Computed values

MACE-MPA-0+D3(BJ) (machine-learned potential) predicts that the alpha-aluminium hydride (112̄0) surface (11.0 Å film) has a surface formation energy of 0.80 J/m2.
MACE-MPA-0 (machine-learned potential) predicts that the (10-10) surface of Y2CO (R-3m) (5.0 Å film) has a surface formation energy of 1.57 J/m2.
DFT-PBEsol gives the ordered In₀.₂₅Ga₀.₅Al₀.₂₅P (010) surface (Cm, #8) (7.8 Å film) a surface formation energy of 0.72 J/m2.
MACE-MPA-0+D3(BJ) (machine-learned potential) predicts that the HfCaO₂Te (100) surface (I4mm, #107) (5.7 Å film) has a surface formation energy of 1.47 J/m2.
SevenNet-l3i5 (machine-learned potential) predicts that the Li₂ClF (110) surface (P4/mmm, #123) (7.2 Å film) (remark: doubtful: the cells may differ in a second way, such as a distortion that only some of them made, so their differences needn't come from the stated change) has a surface formation energy of -0.11 J/m2.
PET-MAD-S 1.6 (machine-learned potential) gives the (010) face of thenardite (anhydrous sodium sulfate) (9.8 Å film) a surface formation energy of 0.48 J/m2.
When SiO2 (phase not stated) is measured, the mean surface energy is 0.307 J/m² (silica). PET-MAD-S 1.6 (machine-learned potential) gives the alpha-cristobalite silicon dioxide (001) surface (5.3 Å film) a surface formation energy of 2.22 J/m2.
DFT-PBE predicts that the Zn₂MgO₃ (112̄0) surface (P3m1, #156) (9.7 Å film) (remark: doubtful: it includes the strain energy of another functional's geometry) has a surface formation energy of 1.06 J/m2.
PET-OMat-S (machine-learned potential) gives the ordered Hf₀.₅Zr₀.₅C (112̄0) surface (R3̄m, #166) (5.0 Å film) a surface formation energy of 3.33 J/m2.
DFT (LDA) gives the InCdAg (110) surface (Fmmm, #69) (7.0 Å film) a surface formation energy of 0.84 J/m2.
PET-OMat-S (machine-learned potential) gives the (11-20) surface of NiZnInSb (P3m1) (4.2 Å film) a surface formation energy of 0.65 J/m2.
MACE-MPA-0 (machine-learned potential) predicts that the (010) face of digold trisulfide (Au₂S₃) (Fdd2, #43) (10.8 Å film) has a surface formation energy of 0.38 J/m2.
PW91 gives the AlGa₅N₆ (101̄0) surface (P31m, #157) (14.4 Å film) (remark: doubtful: it includes the strain energy of another functional's geometry) a surface formation energy of 1.75 J/m2.
MACE-MPA-0 (machine-learned potential) predicts that the (010) face of bismuth selenide chloride (BiSeCl) (Pnma, #62) (8.3 Å film) has a surface formation energy of 0.28 J/m2.
DFT-PBEsol gives the (110) surface of AlSb (F-43m) (6.5 Å film) a surface formation energy of 0.66 J/m2.
DFT (LDA) predicts that the zincblende cadmium(II) telluride (110) surface (9.1 Å film) has a surface formation energy of 0.34 J/m2.
MEAM (force field) predicts that the (110) surface of CoMn (Pm-3m) (4.0 Å film) has a surface formation energy of 1.65 J/m2.
In the lab, CdO (Fm-3m) shows a mean surface energy of 0.5 J/m² (rough surface enthalpy from heat of dissolution of powder, heat of solution calorimetry). DFT-PBEsol predicts that the rocksalt cadmium(II) oxide (001) surface (11.8 Å film) has a surface formation energy of 0.68 J/m2.
DFT-PBE predicts that the ordered Cd₀.₆Hg₀.₄Se₀.₂Te₀.₈ (100) surface (I4̄m2, #119) (4.6 Å film) has a surface formation energy of 0.14 J/m2.
DFT (LDA) predicts that the hexagonal trisodium bismuthide (0001) surface (P6₃/mmc, #194) (5.6 Å film) (remark: doubtful: it includes the strain energy of another functional's geometry) has a surface formation energy of 0.40 J/m2.
In the lab, the (110) surface of ZnTe (F-43m) shows a surface energy of 0.56 J/m² ((110) face, fracture energy, fracture experiments). WC predicts that the sphalerite zinc telluride (110) surface (10.9 Å film) (remark: doubtful: it includes the strain energy of another functional's geometry) has a surface formation energy of 0.40 J/m2.
SevenNet-0 (machine-learned potential) gives the (110) surface of L10 CoNi (P4/mmm) (8.6 Å film) a surface formation energy of 2.06 J/m2.
PBE+D3(BJ) predicts that the (112̄0) face of zinc silicon nitride (ZnSiN₂) (R3m, #160) (9.1 Å film) (remark: doubtful: it includes the strain energy of another functional's geometry) has a surface formation energy of 1.39 J/m2.
DFT-PBE gives the pyrite-type germanium oxide (001) surface (7.1 Å film) a surface formation energy of 1.14 J/m2.